DFT results

Calculations on a nickel-on-lithium substitution in lithium indium oxide (LiInO₂) [I4₁/amd] (doped with 25% nickel and biaxially strained by +1.2% in the (001) plane) with PW91 (remark: doubtful: the moment doesn't fit the electron count, so bands are partly filled on this k-mesh) yield a net μ_spin per cell of 1.229 μB and a largest atomic spin magnetic moment of 1.134 μB.

Calculations on Pb₃Al [Pm3̄m] with DFT-PBE (remark: doubtful) yield a mean density of states in a window of roughly ±0.4 eV centred on EF of 0.580 states/eV per atom.

Calculations on Ga₂In₂P₃As (112̄0) [R3m] (4.1 Å slab) with DFT-HSE06 yield a computed bandgap energy of 2.53 eV.

Calculations on a neutral palladium antisite on the copper site in Cu₂PdO₄ [C2/c] (28-atom supercell) with DFT-r2SCAN yield a computed energy gap between occupied and unoccupied states of 0.000 eV.

Calculations on a neutral Ca vacancy in CaMgH4 [P21/m] (24-atom cell, from the pure elements) with PET-OMat-S (machine-learned potential) yield a defect formation enthalpy ΔHf of 3.24 eV.

Calculations on a nanosheet of Ge₄S₂SeTe [Cm] (thickness 1 layer) with rev-vdW-DF2 yield a mean NN distance of 2.506 angstrom, a distance between the outermost atomic planes of 8.268 angstrom, a cell parameter a of 7.768 angstrom and a cell parameter along the b axis of 8.908 angstrom.

Calculations on an antimony-on-niobium substitution in VNbN₂ [Pmm2] (25% Sb doping) with WC (remark: doubtful: the average over energy may be far from the value at the Fermi level itself, and can even change the other way) yield a mean density of states in a window of roughly ±0.4 eV centred on EF of 0.230 states/eV per atom.

Calculations on a (010)-oriented film of ZnHgCdTe₃ (approximately 9 Å in thickness, {100}-oriented in the parent tetragonal frame, sulfur in place of the outermost tellurium) with HSE06@PBE yield a computed bandgap energy of 1.24 eV.